Calculations on scandium indium gallium oxide (ScInGa₂O₆) (space group R3) with HSEsol yield a theoretical band gap of 4.41 eV.
With r2SCAN meta-GGA, we obtain for wurtzite AlSb (-2.25% (10-10) biaxial strain) a theoretical band gap of 1.10 eV. Measurements on unstrained AlSb (zincblende, F-43m) find a band gap of 1.58 eV (300 K).